Calculated properties

interstitial S atom in the subsurface layers of the Co/Si-terminated CoSi₂(110) slab, S areal density 1.2 nm⁻², energetically preferred site between 2.15 and 4.3 Å deep by rev-vdW-DF2 (remark: a host atom moved far off its site) => S vibrational frequency (lowest of three modes, frozen lattice) 259 1/cm, median of the three sulfur vibration frequencies in the rigid-lattice approximation 266 1/cm, largest of the three sulfur vibration frequencies in the rigid-lattice approximation 447 1/cm